{"formula": "porous organosilicate glass (SiCOH) with a CH3:Si ratio of 2:3 (Si₂₇C₁₈O₄₅H₅₄ model)", "case": "reaction Si-O + HCl → Si-Cl + H-O of one molecule with one Si-O bond, scissile bond of 1.63 Å chosen to give a low-energy transition structure, attacked Si center bearing 3 O and 1 C, departing O 2-fold coordinated by Si with a bond angle of 144°", "xc": "transition-state theory on r²SCAN+rVV10", "remark": "not checked against measurements; the glass is a bond-switching model; rough, as the saddle's unstable mode wasn't resolved; no tunnelling or back reaction", "log10 of the prefactor in s⁻¹ (including the zero-point term, 25 °C)": 10.8, "log10 of the rate constant in s⁻¹ (once the molecule is beside the bond, 400 °C)": 2.2, "log10 of the rate per bond in s⁻¹ (in equilibrium with the gas at 1 bar, 400 °C)": -2.4, "log10 of the prefactor in s⁻¹ (including the zero-point term, 400 °C)": 11.3, "log10 of the rate constant in s⁻¹ (once the molecule is beside the bond, 900 °C)": 6.2, "log10 of the rate per bond in s⁻¹ (in equilibrium with the gas at 1 bar, 900 °C)": 0.9}
{"formula": "β-Si₃N₄", "case": "N-site H (H_N), N site at Wyckoff position 2c (3-fold axis), q = +2", "xc": "HSE06", "remark": "its small supercell probably lowers the symmetry; rough, as a distortion around the defect is nearly unstable", "stretching force constant between H and Si (the nearest Si) [eV/Å²]": -0.6, "stretching force constant between H and Si (the 2nd nearest Si) [eV/Å²]": -1.0, "stretching force constant between H and Si (the 3rd nearest Si) [eV/Å²]": -0.8}
{"formula": "reaction of MoH* with H* forming Mo* and H₂* on Mo(110)", "xc": "r²SCAN+rVV10//rev-vdW-DF2", "remark": "the same calculation in rev-vdW-DF2 missed its lab check; only an estimate, as no saddle converged", "activation barrier from the separately adsorbed reactants [eV]": 1.11}
{"formula": "rutile SnO₂", "case": "Sn-site Mg (Mg_Sn), charge +1, spin 3/2, about Cs symmetry, nucleus: Sn with 6 O at 2.06 to 2.10 Å, 4.26 Å from the atom with the most spin, mean of 2 alike", "xc": "DD-PBE0 on HSE06 geometries", "remark": "a lower, rearranged state exists; the ground state is unsure; the isotropic part lacks core polarization", "isotropic ¹¹⁹Sn hyperfine coupling a [MHz]": 6.90, "axial ¹¹⁹Sn hyperfine coupling b (A∥ = a + 2b) [MHz]": -0.37}
{"formula": "freestanding anatase-phase (I41/amd) TiO₂ nanosheet with (001) faces and 6 cation layers", "case": "2×2 cell, with 1 × (3 O replaced by 2 N) on each face per 57 Å² cell", "xc": "r²SCAN on r²SCAN+rVV10 geometries", "remark": "not checked against measurements; these methods wrongly put other TiO2 phases below rutile", "energy relative to the bulk rutile (P42/mnm) phase and free NH3 and H2O at 0 K [meV per cation]": 684.0, "energy of the crystal that it was cut from relative to the bulk rutile (P42/mnm) phase [meV per cation]": -42.5}
{"formula": "gaseous RhBr4⁺", "case": "singlet, cation of: rhodium tetrabromide", "xc": "B2GP-PLYP-D3(BJ)//ωB97X-D3(BJ)", "electronic energy of the triplet relative to the singlet [eV]": 1.38, "electronic energy of the quintet relative to the singlet [eV]": 1.40}
{"formula": "gas-phase reaction V(OMe)4 + H2O → V(OH)(OMe)3 + MeOH", "xc": "r²SCAN-D4//PBE0-D3(BJ)", "remark": "not checked against measurements", "reaction enthalpy at 298 K [kJ/mol]": 15.4}
{"formula": "NbSi₂", "sg": "P6₂22, No. 180", "case": "no deviation from stoichiometry", "xc": "r²SCAN + transition-state theory with r²SCAN vibrations", "remark": "this method missed its lab check on diffusion in compounds; a lower path may exist", "Arrhenius activation energy at 300 °C of the net-transport (not tracer) diffusivity of Si (along c) [eV]": 3.27, "log10 of the net-transport (not tracer) diffusivity of Si in cm²/s at 100 °C (along c)": -45.2, "log10 of the net-transport (not tracer) diffusivity of Si in cm²/s at 300 °C (along c)": -29.8, "log10 of the net-transport (not tracer) diffusivity of Si in cm²/s at 400 °C (along c)": -25.5, "prefactor of the net-transport (not tracer) diffusivity of Si (along c) [cm²/s]": 0.09, "activation volume of the net-transport (not tracer) diffusivity of Si (along c) [atomic volumes]": 1.00}
{"formula": "(Mg, Ta)-codoped w-GaN with Mg on 25% and Ta on 12.5% of cation sites", "case": "0 GPa, one Ga₃₀Mg₁₂Ta₆N₄₈ quasirandom supercell, spatially uniform +P to −P switching through P6_3/mmc", "xc": "r²SCAN+rVV10", "remark": "not checked against measurements", "switching barrier [meV per formula unit]": 209.9, "energy of the reversed state relative to the start, with the dopants left in place [meV per formula unit]": 1.7, "spontaneous polarization (half the charge switched along c) [μC/cm²]": 125.5}
{"formula": "Si(100)-(2×1), with one OH and one H on each dimer, and every OH on the same side of the row", "case": "recoil ejection of Si(OH) from the surface, COM kick to Si(OH) along the outward normal, E_recoil = 8.674 eV, 3 Si-Si bonds to slab, group's Si at depth 2.04 Å from topmost atom, A_cell = 1.18 nm², T = 0 K, one run", "xc": "r²SCAN molecular dynamics", "force pulling the Si(OH) back (at 8.67 fs) [eV/Å]": 3.49, "force pulling the Si(OH) back (at 19.17 fs) [eV/Å]": 4.59, "force pulling the Si(OH) back (at 29.67 fs) [eV/Å]": 2.98, "force pulling the Si(OH) back (at 43.17 fs) [eV/Å]": 1.48, "force pulling the Si(OH) back (at 59.67 fs) [eV/Å]": 1.04, "force pulling the Si(OH) back (at 79.17 fs) [eV/Å]": 0.99}
{"formula": "gas-phase dissociation In(dmp) → In + dmp", "case": "dmp: 3-dimethylaminopropyl", "xc": "CCSD(T)//ωB97X-D3(BJ)", "remark": "not checked against measurements", "bond dissociation energy at 0 K [eV]": 2.53}
{"formula": "p(2×2)-O/Ir(111) (0.25 ML, fcc hollow)", "case": "C atom (bonded to O, and to Ir of the surface) of intact adsorbed Mo(CO)6, adsorption density 0.98 nm⁻²", "xc": "r²SCAN+rVV10", "remark": "partly dissociated, with a bond stretched by over 18%; at best metastable, as a reacted form is lower; a bond of the surface opens", "bond length C-O [Å]": 1.18, "bond length C-Ir (to the surface) [Å]": 1.80, "height above the adsorbate-free surface's top heavy atom [Å]": 0.8}
{"formula": "hydroxylated m-ZrO₂(1̄11) slab carrying 4.5 bridging OH per nm²", "case": "reaction O-H* + Ru(tmm)(CO)3 → O-Ru(CO)3(tmm·H)* (Ru(tmm)(CO)3 = tricarbonyl(trimethylenemethane)ruthenium) at a full inhibitor layer of butanal (bound by butanal + H* → C4H9O*; 3.0 per nm²), less one molecule per cell,, lateral cell area: 1.33 nm²", "xc": "r²SCAN+rVV10", "remark": "not checked against measurements", "reaction energy (from the separated reactants to the adsorbed products) [eV]": -0.52}
{"formula": "gaseous Hf(NMe2)3(OiPr)", "case": "name: tris(dimethylamido)(isopropoxo)hafnium", "xc": "ωB97X-D3(BJ)", "zero-point energy [eV]": 9.345}
{"formula": "isolated slab with 8 metal-atom layers built from bulk ferroelectric Pca21 HfO₂ in the (011) orientation", "case": "c as the polar axis, biaxial strain of +1.5%, OH⁻/H⁺ adsorbed on the positive/negative polar surfaces, 1 each per 38 Å²", "xc": "r²SCAN+rVV10", "remark": "not checked against measurements; sensitive to the arrangement of H; the k-mesh can miss a band edge", "ionisation energy (polarization's positive face) [eV]": 6.99, "ionisation energy (polarization's negative face) [eV]": 5.42, "electron affinity (polarization's positive face) [eV]": 3.09, "electron affinity (polarization's negative face) [eV]": 1.52, "computed band gap (counting any surface states) [eV]": 3.9}
{"formula": "Ru(0001) (clean surface)", "case": "ordered monolayer of the alcohol C8H18O (R-OH → RO* + ½ H2, R = octyl)", "xc": "optB88-vdW on rev-vdW-DF2 geometries", "remark": "this kind of calculation missed its lab check", "packing density with the lowest energy per molecule (out of 3.97, 4.54 and 5.29) [molecules/nm²]": 4.54}
{"formula": "a-SiO₂ terminated by OH at an areal density of 4.1 nm⁻²", "case": "band of the symmetric C-H stretch of CH2 bonded to two C (mixed with the symmetric C-H stretch of CH2 bonded to C and Si; one mode per cell) at the reacting site after the step O-H* + Si(nPr)Cl3 → O-Si(nPr)Cl2* + HCl, lateral cell size 1.5 nm²", "xc": "rev-vdW-DF2", "remark": "one small patch, and a learned potential made the glass; the product may have lower forms", "mean length of the stretching bonds [Å]": 1.105}
{"formula": "reaction between surface-bound HCl and O that leaves OH and Cl adsorbed on a PtSi(011) surface terminated by silicon (axis lengths b < a < c)", "xc": "harmonic transition-state theory on optB88-vdW//rev-vdW-DF2", "remark": "the same calculation in rev-vdW-DF2 missed its lab check on barriers; no saddle, as the path falls straight to the products", "log10 of the backward rate constant in s⁻¹ (300 °C, per site at unit coverages)": -5.4}
{"formula": "a free-standing (001) film of 6 cation layers cut from monoclinic (P21/c) Hf0.5Zr0.5O2", "case": "Hf and Zr in alternate planes, with 1 × (O replaced by NH) on each face per 27 Å² cell", "xc": "r²SCAN+rVV10", "remark": "not checked against measurements; sensitive to the arrangement of H", "spacing between cation layers 1 and 2 (counted from the face with the higher vacuum level) [Å]": 2.625, "spacing between cation layers 2 and 3 (counted from the face with the higher vacuum level) [Å]": 2.634, "spacing between cation layers 3 and 4 (counted from the face with the higher vacuum level) [Å]": 2.629, "spacing between cation layers 4 and 5 (counted from the face with the higher vacuum level) [Å]": 2.635, "spacing between cation layers 5 and 6 (counted from the face with the higher vacuum level) [Å]": 2.622}
{"formula": "a-Al₂O₃ with an OH site density of 7.2 sites/nm²", "case": "MoO2Cl2 adsorbed on a full inhibitor layer of dichlorodimethylsilane (bound by SiMe2Cl2 + H* → SiC2H6Cl* + HCl; 3.6 per nm²), less one molecule per cell,, lateral cell area: 1.11 nm²", "xc": "transition-state theory on rev-vdW-DF2//r²SCAN+rVV10", "remark": "not checked against measurements; one patch of a glass that a learned potential made; the slab has a lower form; with estimated vibrations", "log10 of the rate constant of molecular desorption in s⁻¹ (250 °C)": 12.6}
{"formula": "isolated Ne⁰–S⁰ atom pair", "case": "state: lowest found, energy reference: free atoms", "xc": "scalar-relativistic LDA", "remark": "not checked against measurements", "interaction energy (0.35 Å apart) [eV]": 1049.5, "interaction energy (0.4 Å apart) [eV]": 762.4, "interaction energy (0.45 Å apart) [eV]": 576.4, "interaction energy (0.5 Å apart) [eV]": 448.0, "interaction energy (0.6 Å apart) [eV]": 260.9, "interaction energy (0.7 Å apart) [eV]": 147.6}
{"formula": "amorphous multicomponent oxide with In, Ga and Zn cations in a mole ratio of 2:3:1", "case": "O atom (bonded to 1 In and 2 Ga; 3.88 Å from the defect) at an O vacancy holding one H (charge +1; as H on metal; the missing O was bonded to 1 In and 2 Ga; nearest metals Ga at 1.8 Å, In at 2.2 Å, Ga at 2.9 Å, Ga at 3.4 Å and Ga at 3.6 Å)", "xc": "r²SCAN", "remark": "not checked against measurements; a learned potential made the glass; includes a lasting rearrangement of the glass; without the cell's charged background, about 0.2 eV higher per unit of positive charge; with the core hole its sign may differ", "initial-state O 1s binding-energy shift (relative to its element's mean in the defect-free film) [eV]": -0.07, "initial-state O 1s binding-energy shift (relative to the same atom without the defect) [eV]": -0.10}
{"formula": "sinoite (Si₂ON₂)", "case": "Si-site Pd (Pd_Si), optimal growth conditions for doping, Pd at -0.25 eV and Si at -1.69 eV on a chemical-potential scale where the pure elements are 0", "xc": "r²SCAN with HSE06 band edges", "remark": "not converged with the cell's size; not checked against measurements", "formation energy with Fermi level at valence band top (charge +2) [eV]": 7.01, "formation energy with Fermi level at valence band top (charge +1) [eV]": 7.04, "formation energy with Fermi level at valence band top (charge 0) [eV]": 8.12, "formation energy with Fermi level at valence band top (charge -1) [eV]": 10.23, "formation energy with Fermi level at valence band top (charge -2) [eV]": 14.09, "formation energy with Fermi level in mid gap [eV]": 6.93}
{"formula": "amorphous oxide of In and Zn in the atomic ratio 1:1", "case": "O atom (bonded to 2 In and 2 Zn; 3.80 Å from the defect) at an O vacancy holding one H (charge +1; as H on metal; the missing O was bonded to 2 In and 1 Zn; nearest metals Zn at 1.9 Å, In at 1.9 Å, In at 2.1 Å, Zn at 3.4 Å and Zn at 3.5 Å)", "xc": "r²SCAN", "remark": "not checked against measurements; a learned potential made the glass; without the cell's charged background, about 0.2 eV higher per unit of positive charge; with the core hole its sign may differ", "initial-state O 1s binding-energy shift (relative to its element's mean in the defect-free film) [eV]": 0.14, "initial-state O 1s binding-energy shift (relative to the same atom without the defect) [eV]": 0.00}
{"formula": "Ge", "sg": "Fd3̄m, No. 227", "case": "undissociated screw dislocation with interstitial H at its core,, Burgers vector 1/2⟨110⟩, line along ⟨110⟩, core structure: glide set, reconstructed with a double period, one defect per 16.1 Å of line", "xc": "r²SCAN", "remark": "this method missed its lab check in Si; the clean dislocation would itself be charged", "binding energy to the dislocation (positive if they attract, Fermi level 48% of the way up the gap, charge 0 at the core and +1 in the bulk) [eV]": 0.86}
{"formula": "gas-phase dissociation Te(vinyl)2⁺ → Te(vinyl) + C2H3⁺", "xc": "ωB97M-V//ωB97X-D3(BJ)", "remark": "not checked against measurements", "dissociation energy at 0 K [eV]": 3.41}
{"formula": "gas-phase abstraction Cu(iPr-amd) + H → Cu(CH3CH(CH2)NC(CH3)NCH(CH3)CH3) + H2", "case": "iPr-amd: N,N'-diisopropylacetamidinate", "xc": "transition-state theory with Eckart tunneling on ωB97M-V//ωB97X-D3(BJ)", "remark": "not checked against measurements; the pair may be trapped as a complex", "log10 of the reaction probability per collision (100 °C, high-pressure limit)": -4.9, "log10 of the reaction probability per collision (200 °C, high-pressure limit)": -4.6, "log10 of the reaction probability per collision (300 °C, high-pressure limit)": -4.3, "log10 of the reaction probability per collision (400 °C, high-pressure limit)": -4.1}
{"formula": "stepped 4H-SiC(0001) surface with bilayer steps, H-terminated except at the reaction site", "case": "reaction SiH2Cl2(g) → SiHCl2* + H* (dissociative adsorption; SiHCl2 goes to the C atom and H to the Si atom) at an atom of a step's edge and the lower terrace's nearest (bare C and bare Si), 2.62 nm² slab cell", "xc": "transition-state theory on RPBE//r²SCAN+rVV10", "remark": "r2SCAN+rVV10 missed its lab check on barriers; a barrierless path may exist; a lower path may exist", "log10 of the rate of crossing the barrier in s⁻¹ (from the gas at 1 Torr, per free site, 1100 °C)": -0.7, "log10 of the rate of crossing the barrier in s⁻¹ (from the gas at 1 Torr, per free site, 1350 °C)": -0.3, "log10 of the rate of crossing the barrier in s⁻¹ (from the gas at 1 Torr, per free site, 1600 °C)": 0.0}
{"formula": "the transition state of the gas-phase reaction HfCpCl3 + Si(OH)2(OSiH3)2 → Hf(OSi(OH)(OSiH3)2)Cl3 + CpH", "case": "singlet path; second reactant: a molecular model of a geminal silanol; surface modeled: silica", "xc": "ωB97X-D3(BJ)", "remark": "another of the model's groups binds in the highest saddle, which may lie too low", "magnitude of the imaginary frequency [cm-1]": 1317, "Hf-O distance (additional bond between the two reactants) [Å]": 2.37, "Hf-O Mayer bond order (additional bond between the two reactants)": 0.27, "total Hirshfeld charge on the first reactant's atoms [e]": -0.06}
{"formula": "initially bare AlN(10-10), after adsorbing 4.3 HBr per nm²", "case": "removal of one surface atom as NH3(g), 0.93 nm² cell", "xc": "rev-vdW-DF2//r²SCAN+rVV10", "remark": "not checked against measurements; an upper bound", "removal energy (at the easiest site found, with any ligands taken from the surface) [eV]": 5.70}
{"formula": "D022 TaAl₃", "case": "D0_22 structure", "xc": "r²SCAN with spin–orbit coupling + Boltzmann transport", "remark": "the same calculation in r2SCAN missed its lab check", "phonon-limited resistivity at 373 K (along a) [μΩ cm]": 36.2, "phonon-limited resistivity at 373 K (along c) [μΩ cm]": 49.3, "phonon-limited resistivity at 373 K (averaged over directions) [μΩ cm]": 39.7}
{"formula": "(Sr, Ti)-codoped w-GaN with Sr on 4.17% and Ti on 4.17% of cation sites", "case": "0 GPa, Ga₄₄Sr₂Ti₂N₄₈ quasirandom supercell, single configuration, one polar domain", "xc": "r²SCAN", "remark": "not checked against measurements", "piezoelectric constant e33 [C/m²]": 0.78, "piezoelectric constant e31 [C/m²]": -0.36, "piezoelectric constant e15 [C/m²]": -0.28, "piezoelectric constant e31,f of a clamped film [C/m²]": -0.59}